First-principles data

| Compound | Case | Method | Remark | Adsorption energy for molecular (undissociated) adsorption, negative if favourable [eV] |
|---|---|---|---|---|
| amorphous HfO2 with 6.7×10¹⁴ OH/cm² | HfCl4 adsorbed on a full inhibitor layer of butyltrihydroxysilane (bound by Si(nBu)(OH)3 + OH* → SiC4H11O3* + H2O; 4.2 per nm²), 1.19 nm² cell | optB88-vdW//r2SCAN+rVV10 | not checked against measurements; includes a rearrangement of the surface; one patch of a glass that a learned potential made; the reference layer relaxed to a lower form | -0.70 |